Calculated properties

Calculations on Sn6Fe6Zr [P6/mmm] with DFT (r2SCAN) yield an electrons per atom (filled shells, Sn 5p) of 2.9 and a band centre from the Fermi level (filled shells, Sn 5p) of -3.75 eV. Calculations on Co3S8 [R-3] with DFT (r2SCAN) yield an electrons per atom (filled shells, Co 3d) of 7.7, a band centre from the Fermi level (filled shells, Co 3d) of -2.47 eV, an electrons per atom (filled shells, S 3p) of 4.3 and a band centre from the Fermi level (filled shells, S 3p) of -4.81 eV.